L12 TaRh3 [Pm-3m] by PBE -> bulk modulus 264 GPa
Tl2HgSnTe4 [C222] by r2SCAN+rVV10 -> bulk modulus 31 GPa
MgHf4S5 [P6_3/mmc, No. 194] by r2SCAN -> bulk modulus 140 GPa
CuCdBr3 [Cc, No. 9] by r2SCAN+rVV10 -> bulk modulus 21 GPa